First-principles data

the reaction Ir(CH3C(CH2)CH3)F5* → IrF5* + CH3C(CH2)CH3* on Al/Ir-terminated IrAl(110) was studied in harmonic transition-state theory on r2SCAN+rVV10//rev-vdW-DF2 (remark: the same calculation in rev-vdW-DF2 missed its lab check on barriers; the path may rise further; only an estimate, as no saddle converged), where its log10 of the forward rate coefficient in s⁻¹ at 200 °C equals 10.3, its log10 of the forward rate coefficient in s⁻¹ at 300 °C equals 10.7, its log10 of the forward rate coefficient in s⁻¹ at 400 °C equals 10.9 and its log10 of the reverse rate constant in s⁻¹ at 300 °C, per site at unit coverages equals 3.5.

Within HISS, F on O's site in amorphous InGaZnO4 of low density (5.24 g/cm³) (mean over sites, Fermi level at the conduction band minimum, against ½F2 and ½O2) (remark: a learned potential made the glass; not checked against measurements) is found to have an E_form, charge state +1 of -0.30 eV.

C_O in the TaN(001)/a-HfO2/TaN(001) stack (at interface 1, 2.1 Å away from the last atomic plane of the electrode, bonded to 3×Hf and 1×Ta, 8.0×10¹³ cm⁻²) was studied in HSE (remark: one site in one model), where its Bader electrons gained by the electrode from the defect equals 0.05 and its Bader partial charge of C equals -1.90 e.

An O atom (bonded to 1 In, 1 Ga and 1 Zn; 2.99 Å from the defect) at interstitial H (charge -1; as H on metal; nearest metals Ga at 1.6 Å, In at 2.2 Å, Zn at 3.2 Å, Zn at 3.3 Å and Zn at 3.3 Å) in amorphous In-Ga-Zn oxide (In:Ga:Zn = 3:1:2) was studied in HSE06 on r2SCAN geometries (remark: such values missed their lab check; a learned potential made the glass; usually not the lowest form at this charge), where its ¹⁷O quadrupolar coupling constant C_Q equals 4.04 MHz.